First-principles data

1. LaNi₂SnN (space group Cmcm, no. 63): r²SCAN imaginary part of the interband dielectric function at 3 eV 9.2, imaginary part of the interband dielectric function at 5 eV 7.1
2. CrMnB4 (space group Immm): r²SCAN lightness in the CIE L*a*b* color space 74, a* 2, CIELAB b* -2, chroma in the CIE L*a*b* colour space 3
3. YBiFe₆(BO₃)₈ (space group P2, no. 3): r2SCAN+U electron effective mass 43.00 m0
4. Rb2Mg3S4 (space group Ibam): r2SCAN+rVV10 VB1–VB2 splitting 0.03 eV
5. Ag₃Zn₅ (space group Cmmm, no. 65): r²SCAN bulk elastic modulus 104 GPa
6. In₂GaF₆ (space group C2/m, no. 12): r²SCAN bare intraband plasma frequency ħω_p 3.02 eV, smallest principal value of unscreened ħω_p 0.42 eV, lowest plasmon frequency 3.03 eV, threshold photon energy ħω_ib for interband absorption 7.29 eV, optical transparency window width ΔE above the plasmon 4.27 eV, αs (opaque sample) 66 %
7. RhGeTe (space group Pbca, no. 61): r²SCAN hole effective mass along the a axis 0.39 m0, b-axis hole mass mh,b 0.47 m0, effective hole mass along the crystallographic c axis 0.82 m0
8. CaPmReN₄ (space group P2₁/m, no. 11): r2SCAN shifted to the HSE06 gap 589 nm refractive index for polarization 13° off the c-axis 2.33, refractive index along the b axis at 589 nm 2.35, real part of the refractive index at 589 nm with the electric field 11° off the a axis 2.44